Simulation summary

Crystal; Space group; Case; Theory; Remark; Result
monoclinic PdPtGeSi; #6; -; DFT-PBEsol; -; density of states within about 0.2 eV of the Fermi level 0.252 states/eV per atom
monoclinic Co2Pd2GeSi3; #6; -; DFT-r2SCAN; -; density of states within about 0.2 eV of the Fermi level 0.286 states/eV per atom
hexagonal LaNiLi; #189; -3.6% uniaxial deformation along [0001]; DFT-PBE; -; "density of states within about 0.2 eV of the Fermi level 0.640 states/eV per atom; energy relative to the unstrained cell 4.289 meV/atom; uniaxial stress, positive in tension -1.719 GPa"
monoclinic LaTi2SbO6; #8; -; DFT (LDA); -; density of states within about 0.2 eV of the Fermi level 0.132 states/eV per atom
CoSb2; Pnnm; -; revPBE; -; density of states within about 0.2 eV of the Fermi level 0.304 states/eV per atom
NiO; P42/mnm; -; DFT-PBEsol; -; density of states within about 0.2 eV of the Fermi level 1.107 states/eV per atom
WMoC; I-4m2; +1.6% uniaxial strain along [110]; revTPSS; -; density of states within about 0.2 eV of the Fermi level 0.411 states/eV per atom
rock-salt tungsten carbide; -; -1.5% equibiaxial strain in (110), other strain components zero; DFT-PBEsol; -; "density of states within about 0.2 eV of the Fermi level 0.501 states/eV per atom; energy relative to the unstrained cell 13.17 meV/atom; mean in-plane stress, positive in tension -14.51 GPa"
tetragonal cupric oxide (CuO); #131; +4.5% equibiaxial strain in (100), other strain components zero; PBE+D2; -; "density of states within about 0.2 eV of the Fermi level 0.577 states/eV per atom; mean Fermi velocity 2.860 10⁵ m/s"
MnCoPdNi; Pmmm; -; DFT-r2SCAN; -; "density of states within about 0.2 eV of the Fermi level 0.533 states/eV per atom; mean Fermi velocity 4.624 10⁵ m/s; spin polarisation near the Fermi level -49.25 %; largest spin moment on one atom 3.817 μB"
orthorhombic Hf2CoNi2Si4; #44; 2.5 GPa; SCAN; -; density of states within about 0.2 eV of the Fermi level 0.590 states/eV per atom
tetragonal PbZn2PSb; #99; 2 GPa; PW91; -; density of states within about 0.2 eV of the Fermi level 0.402 states/eV per atom
hexagonal strontium digallide (SrGa2); #191; -; DFT-r2SCAN; -; "density of states within about 0.2 eV of the Fermi level 0.384 states/eV per atom; mean Fermi velocity 6.090 10⁵ m/s; shear modulus (Hill average) 36.57 GPa; Young's modulus (Hill average) 87.39 GPa; elastic constant C11 118.7 GPa; elastic constant C12 28.45 GPa"
trigonal MoNi2Si6; #164; 5 GPa; DFT-PBE; -; density of states within about 0.2 eV of the Fermi level 0.281 states/eV per atom
tetragonal MnFeCo; #107; under +2.25% shear between [100] and [001]; DFT-PBE; doubtful; "density of states within about 0.2 eV of the Fermi level 1.502 states/eV per atom; mean Fermi velocity 2.510 10⁵ m/s; spin polarisation near the Fermi level -28.04 %; largest spin moment on one atom 1.874 μB; energy relative to the unstrained cell 2.570 meV/atom; shear stress 3.388 GPa"
PtCoNi2Si4; Pm; -; DFT-PBEsol; -; density of states within about 0.2 eV of the Fermi level 0.277 states/eV per atom